Task: estimate the rMS-RPBEl result for a lead-for-niobium substitution in NbS [No. 164] (1-in-18 replacement) (remark: doubtful: it includes the strain energy of another functional's geometry).
Answer: substitutional energy 3.56 eV

Task: estimate the PET-OMAD-S (machine-learned potential) result for In2PAs [No. 29].
Answer: polycrystalline shear modulus in the Voigt-Reuss-Hill approximation 30.63 GPa, E_VRH 78.03 GPa, Poisson's ratio (Voigt–Reuss–Hill average) 0.274, empirical Vickers hardness estimate 4.625 GPa, vL (polycrystal) 4.145 km s⁻¹ and transverse wave speed cT in a polycrystalline solid 2.313 km s⁻¹

Task: estimate the DFT (PBEsol) result for Ti4Co3NiSi4 [Pm].
Answer: computed band gap Eg 0.00 eV

Q: What does r2SCAN meta-GGA give for a neutral Al interstitial in ZnAl2Se4 [P-42m] (56-atom cell)?
A: The maximum displacement of a host atom from its unrelaxed position is 0.312 Å.

Task: estimate the HISS result for Ca2LaTaO6 (010) [No. 12] (film thickness 8.8 Å) (remark: doubtful: the cells may differ in a second way, such as a distortion that only some of them made, so their differences needn't come from the stated change).
Answer: computed band gap Eg 4.30 eV

Task: estimate the DFT (PBEsol) result for LiYbCu2P2 (10-10) [No. 164] (film thickness 6.8 Å).
Answer: electronic density of states near the Fermi level (within about 0.2 eV) 0.962 states/eV per atom

Q: What does r2SCAN meta-GGA give for Al3B2As5 (100) [No. 44] (film thickness 7.4 Å)?
A: The electron affinity χ is 4.65 eV.

Q: What does HSE06 hybrid DFT give for Mn3ZnC2 [P63/mmc]?
A: The electronic density of states near the Fermi level (within about 0.4 eV) is 0.250 states/eV per atom, the degree of spin polarisation around EF is -10.19 % and the maximum atom-resolved spin moment is 2.872 μB.

Q: What does v2-sregTM give for Mg2Pt3Al (010) [No. 65] (film thickness 18.5 Å)?
A: The electronic density of states near the Fermi level (within about 0.2 eV) is 0.324 states/eV per atom.

Task: estimate the rev-vdW-DF2 result for a sheet of Po2Bi2S [No. 166] (N = 2 layers).
Answer: computed band gap Eg 0.37 eV

Task: estimate the r2SCAN+D3(BJ) result for a nitrogen-for-carbon substitution (site 3 of 4) in ZrTi5C6 [No. 123] (1-in-24 replacement).
Answer: electronic density of states near the Fermi level (within about 0.4 eV) 0.144 states/eV per atom

Task: estimate the r2SCAN+D3(BJ)-ATM result for a neutral fluorine vacancy (site 3 of 3) in a sheet of MgSb2F8 (33-atom supercell) (remark: doubtful).
Answer: ionization potential 4.99 eV

Q: What does DFT (PBEsol) give for the (001) surface of TiV3 [Cmcm] (8.4 Å film)?
A: The specific surface energy is 2.34 J/m2.

Task: estimate the r2SCAN meta-GGA result for the (101) surface of CsHS [I4/m] (6.0 Å film).
Answer: ionization potential 4.68 eV

Task: estimate the MS1 result for Ti5S4 (110) [No. 87] (film thickness 6.6 Å).
Answer: electronic density of states near the Fermi level (within about 0.2 eV) 0.448 states/eV per atom

Task: estimate the BEEF-vdW result for a neutral carbon vacancy (site 3 of 3) in Ti6C5F [No. 12] (36-atom supercell).
Answer: electronic density of states near the Fermi level (within about 0.4 eV) 0.346 states/eV per atom

Q: What does r2SCAN meta-GGA give for Cu2STe [I-42d]?
A: The a is 5.500 Å, the lattice parameter c is 10.97 Å, the density ρ is 5.741 g/cm³, the mean distance to the closest neighbouring atom is 2.311 Å and the minimum interatomic distance is 2.233 Å.

Task: estimate the r2SCAN meta-GGA result for Ta4Fe15NiRh4 [R3m].
Answer: electronic density of states near the Fermi level (within about 0.4 eV) 0.814 states/eV per atom, degree of spin polarisation around EF -44.99 % and maximum atom-resolved spin moment 2.633 μB

Q: What does PET-MAD-S 1.6 (machine-learned potential) give for Y2Sc2GeBiTe2 [P2/m]?
A: The cell volume per atom is 27.3 Å^3/atom.

Task: estimate the r2SCAN meta-GGA result for V5Se4 [No. 87].
Answer: cell volume per atom 15.9 Å^3/atom

Q: What does PBEsol+D3(BJ) give for neutral interstitial lithium in Mg2CdHgTe4 [No. 38] (vs. pure elements, 32 atoms/cell) (remark: doubtful: it includes the strain energy of another functional's geometry)?
A: The defect formation energy is -0.19 eV.

Q: What does DFT-LDA give for Hf2TeS3Cl4 [No. 8]?
A: The hole effective mass (harmonic mean over directions) is 1.509 m_e.

Q: What does GW (G0W0@r2SCAN) give for AlB2P2As (100) [No. 119] (film thickness 3.4 Å)?
A: The computed Eg^dir is 3.098 eV.

Task: estimate the HSE12 result for HfNb2Sn (100) [No. 11] (film thickness 12.7 Å).
Answer: electronic density of states near the Fermi level (within about 0.2 eV) 0.608 states/eV per atom

Q: What does r2SCAN meta-GGA give for ThZn4 (100) [No. 139] (film thickness 4.2 Å)?
A: The specific surface energy is 1.33 J/m2.

Task: estimate the r2SCAN meta-GGA result for KCaBrI2 (100) [No. 11] (film thickness 17.5 Å).
Answer: electron affinity χ 2.24 eV

Q: What does DFT-LDA give for Ti6CoCu (100) [No. 139] (film thickness 8.4 Å) (remark: doubtful: it includes the strain energy of another functional's geometry)?
A: The specific surface energy is 2.19 J/m2.

Q: What does DFT-LDA give for a neutral Al vacancy (next to 2 Ag, 4 Al and 6 Ti) in Ti3AgAl4 [P2/m] (32-atom cell)?
A: The electronic density of states near the Fermi level (within about 0.4 eV) is 0.799 states/eV per atom.

Task: estimate the r2SCAN+SOC result for Nb7Rh [No. 166].
Answer: electronic density of states near the Fermi level (within about 0.4 eV) 0.859 states/eV per atom

Task: estimate the DFT (PBEsol) result for Cl substituting for S in a sheet of Mg2Ga2S2Se3 (12.5% Cl) (remark: doubtful).
Answer: net spin magnetic moment per cell 0.124 μB and maximum atom-resolved spin moment 0.034 μB

Q: What does HSE06 hybrid DFT give for BaSrW2O8 (100) [No. 119] (film thickness 11.8 Å)?
A: The mean distance to the closest neighbouring atom is 1.905 Å, the separation of the film's two opposite outermost atomic planes is 10.60 Å and the minimum interatomic distance is 1.740 Å.

Q: What does HISS give for the (0001) surface of TaRh3 [P63/mmc] (8.8 Å film)?
A: The electronic density of states near the Fermi level (within about 0.2 eV) is 0.913 states/eV per atom.